First-principles data

## Cl-for-Ni substitution at the bilayer-graphene/Pnma NiSi(010) coincidence interface, lowest-energy site, 1 solute per 1.13 nm² of interface area, 4:21 surface unit-cell matching, 12.6° relative rotation, graphene strains 2.4% and 1%
r²SCAN+rVV10 results
remark: an idealized interface, with no sites tried inside the graphene
closest Cl-Si separation at the solute atom: 2.22 Å
closest Cl-Ni separation at the solute atom: 2.25 Å
closest Cl-C separation at the solute atom: 2.93 Å
net Bader charge of the Cl solute: -0.72 e
Voronoi cell volume of the Cl solute: 22.3 Å3